DFT results

[RPBE ΔSCF on r2SCAN+rVV10 geometries] bare W(110), surface W atom (bonded to 10 W, and to 2 C and Ru of the adsorbate; level with the adsorbate-free surface's top heavy atom) beside reacted tricarbonyl(2,3-dimethylbutadiene)ruthenium (split into C8H10O2Ru (on W) and CO (on W)), coverage 0.88 per nm² (remark: its lab check passed, but had no case like this; other products may be lower): binding energy E_b of the tungsten 4f7/2 level with respect to the Fermi energy after calibration to one experimental line = 31.21 eV, ΔBE(W 4f7/2) vs. the substrate peak = -0.18 eV